formula, space group, case, theory, remark, result
polar orthorhombic (Pca21) Hf0.5Zr0.5O2 with La on 6.25% of the cation sites and compensating vacancies on 1.56% of the O sites, -, "one Hf15Zr15La2O63 quasi-random supercell as a single-domain (001) film, equibiaxial strain of -2%, Voigt axes set with 1 on the long axis and 3 on the polarization vector counted from the fluorite structure", r2SCAN+rVV10, functionals disagree widely, clamped-ion piezoelectric constant e33 0.62 C/m²; internal-strain part of the piezoelectric constant e33 -0.62 C/m²
the Σ83 (735)[11-2] symmetric tilt grain boundary in CsCl-type RhAl, -, -, RPBE, not checked against measurements, work of separation 2.46 J/m²
amorphous Ga-Zn oxide (Ga:Zn = 2:1), -, "O atom (bonded to 3 Ga; 3.66 Å from the defect) at an O vacancy holding two H (charge +2; as one H on metal and a hydroxyl; the missing O was bonded to 3 Ga; nearest metals Ga at 1.6 Å, Ga at 2.0 Å, Ga at 2.3 Å, Zn at 3.1 Å and Ga at 3.2 Å)", r²SCAN, "not checked against measurements; a learned potential made the glass; without the cell's charged background, about 0.2 eV higher per unit of positive charge; with the core hole its sign may differ", initial-state O 1s binding-energy shift (relative to its element's mean in the defect-free film) 0.60 eV; initial-state O 1s binding-energy shift (relative to the same atom without the defect) 0.28 eV
"anatase TiO2:Mg,H (1 Mg replacing Ti, 2 interstitial H, 16-formula-unit cell)", -, "energetically most favorable arrangement found, stress-free cell (P1), referred to ideal anatase axes with a ≤ b, mechanically clamped single-domain response at 0 K", r2SCAN+rVV10 with PBEsol's Born charges and ε∞, this method missed its lab check, "permittivity between fields of ±1 MV/cm (along b) 57.8; polarization induced by 1 MV/cm (along b, in the stiffer sense) 5.00 μC/cm²; energy density stored at 1 MV/cm (along b, in the stiffer sense) 2.46 J/cm³; polarization induced by 1 MV/cm (along b, in the softer sense) 5.05 μC/cm²; energy density stored at 1 MV/cm (along b, in the softer sense) 2.48 J/cm³"
reaction SiH4* + I* → SiH3* + HI* on Si-terminated ZrSi2(021) (axes c < a < b), -, -, r2SCAN+rVV10//rev-vdW-DF2, the same calculation in rev-vdW-DF2 missed its lab check, activation barrier from the separately adsorbed reactants 1.66 eV
clean α-Al2O3(0001) surface, -, "Al atom (in C4H10AlO; bonded to O and C, and to 3 O of the surface) of reacted AlMe2(OiPr) (split into C4H10AlO (on Al and O) and CH3 (on Al)), coverage 0.73 × 10¹⁴ cm⁻²", r2SCAN on r2SCAN+rVV10 geometries, other products may be lower, "Bader charge of Al (ground state) 2.47 e; Bader charge of Al (with the core hole, counting its charge) 2.73 e; adsorbate's gain of Bader electrons with the core hole (which overstates the charge transfer) 0.31"
O⁻ + GaH⁺ ion-pair channel of gas-phase Ga(O)H under electron impact, -, -, PBE0-D3(BJ)//ωB97X-D3(BJ), not checked against measurements, thermochemical threshold energy at 0 K 11.19 eV
perovskite SrTiO3 with 2 substitutional Gd_Sr and 1 V_Sr in 8 formula units, -, "lowest arrangement found, stress-free, space group Pmm2, pseudocubic axes a ≤ b ≤ c", PBEsol, not checked against measurements, lattice constant a 3.835 Å; lattice constant b 3.836 Å; lattice constant c 3.973 Å; volume per formula unit 58.44 Å³; mean bond angle at the anions that join octahedra 161.2 degrees
Ga2O3 in the amorphous state, -, "Ga atom (bonded to 4 O; 2.39 Å from the defect) at an O vacancy holding two H (charge +2; as one H on metal and a hydroxyl; the missing O was bonded to 3 Ga; nearest metals Ga at 1.8 Å, Ga at 1.8 Å, Ga at 2.6 Å, Ga at 3.1 Å and Ga at 3.5 Å)", HSE06 on r2SCAN geometries, such values missed their lab check; a learned potential made the glass, quadrupole coupling C_Q of ⁷¹Ga -20.5 MHz
SiCl2CH3(a) → SiClCH3(a) + Cl(a) on the Si-terminated (112) face of the tetragonal polymorph of WSi2, -, -, harmonic transition-state theory on RPBE//rev-vdW-DF2, "no saddle, as the path falls straight to the products", "log10 of the forward rate constant in s⁻¹ (200 °C) 5.8; log10 of the forward rate constant in s⁻¹ (300 °C) 6.9; log10 of the forward rate constant in s⁻¹ (400 °C) 7.7; log10 of the backward rate constant in s⁻¹ (300 °C, per site at unit coverages) 5.6"
gas-phase dissociation Cu(nacnac)(NH3)⁻ (in loosely held pieces) → Cu(NH3) + nacnac⁻, -, "nacnac: N,N'-dimethyl-2,4-pentanediiminato", ωB97M-V//ωB97X-D3(BJ), not checked against measurements; the ion is at best metastable; a dipole-bound anion wouldn't show in this basis, dissociation energy at 0 K 1.37 eV
Ge–Si oxidation by HO2⁻(aq) in SiGe modeled as the GeH2(SiH3)-SiH3 cluster, -, "reactants plus 2 explicit H2O, etchant conc. 1 M, multistep oxidative route", ωB97M-V/C-PCM//B3LYP-D4, this method missed its lab check; ωB97M-V's barriers for Ge and SiGe are far above those from measured etch rates, "Gibbs energy barrier at 25 °C (largest rise from the reactants or any minimum reached first) 39.6 kJ/mol; log10 of the Eyring rate per bond in s⁻¹ (25 °C, 1 mol/L of etchant) 5.9"
MoS2 monolayer with an O adatom density of 11.5 nm⁻², -, "periodic surface cell, 1.40 nm² in area", r2SCAN+rVV10, "a rebuilt layer, which a real surface needn't reach", mean Bader charge before the modification (lifted surface Mo bonded to 5 O of the added atoms) 1.33 e; mean Bader charge after the modification (lifted surface Mo bonded to 5 O of the added atoms) 2.74 e
amorphous In-Ga-Zn oxide (In:Ga:Zn = 10:1:1), -, "O atom (bonded to 2 In and 1 Ga; 3.04 Å from the defect) at interstitial H (charge -1; as H on metal; nearest metals In at 1.9 Å, In at 2.3 Å, In at 2.9 Å, Ga at 3.1 Å and Ga at 3.4 Å)", r²SCAN, such values missed their lab check; a learned potential made the glass; usually not the lowest form at this charge, quadrupole coupling C_Q of ¹⁷O 4.85 MHz; field-gradient asymmetry η 0.61
2H-molybdenum(IV) selenide, P6_3/mmc, Zn interstitial, HSE06, a lower state may be missing; this method missed its lab check on levels, zero phonon line (hole capture at charge 0) 0.81 eV; relaxation energy (hole capture at charge 0) 0.03 eV; emission peak if radiative (hole capture at charge 0) 0.79 eV; emission width at 300 K (hole capture at charge 0) 0.09 eV
CH3C(O)CC(CH3)O* dissociation to CH3C(O)CC(CH2)O* + H* at the (110) surface of molybdenum, -, -, rev-vdW-DF2, not checked against measurements, reaction energy (each species adsorbed separately) -0.19 eV
H_i point defect near the interface of a-HfO2 on a-InGa3Zn2O8, -, "z = 3.3 Å into a-InGa3Zn2O8 (z = 0 at interface 2), nearest bonded atoms 1 O at q = +1 and 1 O at q = -1", HISS, "one site in one model; a metastable level in HSE06; the glass itself may hold the carrier; includes a wider rearrangement of the stack; the H stays a proton, with its electrons on the stack's own atoms; not converged with the cell's size; a charge may be bound only by the small cell; the same calculation in HSE06 missed its lab check", transition level above valence band of amorphous InGa3Zn2O8 (0/-1) 3.65 eV
an isolated pair of neutral Si and In atoms, -, "lowest electronic state found, classical scattering by the repulsive part of the potential, by centre-of-mass energy", scalar-relativistic MP2, not checked against measurements, momentum-transfer cross section (at 100 eV) 3.81 Å²; momentum-transfer cross section (at 300 eV) 2.34 Å²; momentum-transfer cross section (at 1000 eV) 1.21 Å²; momentum-transfer cross section (at 3000 eV) 0.576 Å²
H-terminated Si(110) (one H per surface Si atom), -, "etch step (*Si)(*SiH)2SiH + H2O(g) + H2O(g) → (*Si)(*SiH)2Si(OH) + H2(g) + H2O(g) (H2O replacing H, with a second H2O as the proton's relay), simulation box with 1.25 nm² in-plane area", transition-state theory on HSE06-D3(BJ)//r2SCAN+rVV10, r2SCAN+rVV10 missed its lab check on barriers, "log10 of the rate constant of crossing the barrier in s⁻¹ (from the adsorbed state, 25 °C) -13.1; log10 of the rate constant of crossing the barrier in s⁻¹ (from the adsorbed state, 250 °C) -3.7; log10 of the rate constant of crossing the barrier in s⁻¹ (from the adsorbed state, 600 °C) 1.2"
gaseous Si(NMe2)(OMe)2, -, name: (dimethylamido)dimethoxosilicon, binary-encounter-Bethe (BEB) theory on Hartree-Fock orbitals with an ωB97M-V threshold, not checked against measurements, peak total electron-impact ionization cross section 18.7 Å²; electron energy at the peak of the ionization cross section 80 eV
wurtzite ZnO, P63mc, "Li on Zn's site next to N on O's site, charge -1, C3v symmetry, local vibrational mode: the highest of 4, 2-fold degenerate", r²SCAN, "its lab check passed, but had no case like this", harmonic wavenumber 625 cm-1; harmonic wavenumber (¹⁵N in place of ¹⁴N at the defect's N) 608 cm-1
clean Ru(0001), -, "bis(ethylcyclopentadienyl)ruthenium adsorbed on a full inhibitor layer of isopropanol (bound by iPrOH → C3H7O* + ½ H2; 3.8 per nm²), less one molecule per cell,, 1.57 nm² of surface per supercell", transition-state theory on rev-vdW-DF2//r2SCAN+rVV10, not checked against measurements; with estimated vibrations, Arrhenius activation energy of molecular desorption (250 °C) 0.75 eV; log10 of the rate constant of molecular desorption in s⁻¹ (150 °C) 9.5; log10 of the rate constant of molecular desorption in s⁻¹ (250 °C) 11.3; log10 of the rate constant of molecular desorption in s⁻¹ (350 °C) 12.4
GeO2 in the amorphous state, -, "reaction Ge-O + H2 → Ge-H + H-O of one molecule with one Ge-O bond, single typical site: bond length 1.75 Å, Ge under attack with 4 O neighbors, departing O with 2 Ge neighbors and a bond angle of 132°", rev-vdW-DF2 on r2SCAN+rVV10 geometries, the same calculation in r2SCAN+rVV10 missed its lab check on reaction energies; a learned potential made the glass; reducing the cations instead may be far more favourable, "reaction energy (from the free gas and the empty glass, negative if favourable) 0.45 eV"
gas-phase reaction CH3CHCCCH2 → CH2CCCCH2 + H2, -, -, r2SCAN+rVV10//PBE0-D3(BJ), not checked against measurements, reaction enthalpy at 298 K 148.8 kJ/mol
an isolated pair of neutral Cl and Kr atoms, -, "lowest electronic state found, relative to the separate atoms", scalar-relativistic Hartree-Fock, not checked against measurements, interaction energy (1.8 Å apart) 7.815 eV; interaction energy (2 Å apart) 4.133 eV; interaction energy (2.2 Å apart) 2.212 eV; interaction energy (2.4 Å apart) 1.197 eV; interaction energy (2.6 Å apart) 0.647 eV; interaction energy (2.8 Å apart) 0.347 eV
gas-phase dissociative electron attachment e⁻ + SnMe3(CH2tBu) → SnMe3⁻ + CH2tBu, -, -, r2SCAN-D4//ωB97X-D3(BJ), not checked against measurements, thermochemical threshold energy at 0 K 1.06 eV
Ta in place of one Si atom 5.1 Å below the Si-terminated PtSi(011) surface, -, axes b < a < c, RPBE on rescaled rev-vdW-DF2 geometries, the same calculation in rev-vdW-DF2 missed its lab check on pure metals, "substitution energy (Ta taken from solid Ta, Si returned to solid Si) 1.79 eV"
ZrCuSiP, P4/nmm, r2SCAN structure, r2SCAN+SOC + Boltzmann transport with a constant mean free path, not checked against measurements, "transverse orbital magnetoresistance Δρ/ρ (averaged over three axes, with field times mean free path at 100 T nm) 3.0 %; transverse orbital magnetoresistance Δρ/ρ (averaged over three axes, with field times mean free path at 1000 T nm) 100 %; longitudinal orbital magnetoresistance Δρ/ρ (averaged over three axes, with field times mean free path at 100 T nm) 1.6 %; longitudinal orbital magnetoresistance Δρ/ρ (averaged over three axes, with field times mean free path at 1000 T nm) 53 %"
gas-phase DEA channel Si(NH2)2 + e⁻ → Si(NH2)⁻ + NH2, -, -, r2SCAN-D4//ωB97X-D3(BJ), not checked against measurements; a ground state's spin is unsure, thermochemical threshold energy at 0 K 3.89 eV
interstitial H in amorphous In-Ga-Zn oxide (In:Ga:Zn = 2:1:3), -, mean over sites, HISS, a learned potential made the glass; not checked against measurements, "transition level below conduction band (+1/-1, counting only the hydride at -1) -0.68 eV"
Ba-doped monoclinic ZrO2 (P21/c) with Ba on 3.12% of cation sites and charge-compensating vacancies on 1.56% of O sites, -, "polar-phase (001) in-plane lattice, ε∥ = -1%, this phase in its lowest-energy epitaxial orientation, single quasirandom Zr31BaO63 supercell", LDA, not checked against measurements, shortest edge of the pseudocubic cell 4.967 Å; middle edge of the pseudocubic cell 5.180 Å; longest edge of the pseudocubic cell 5.282 Å
cubic boron monoarsenide, F-43m, "C incorporated on the B sublattice, electrically neutral, paramagnetic with 1 unpaired e⁻", HSE06, "rough, as its electronic state depends on the k-points", distance from C to As (the 4 nearest As) 2.06 Å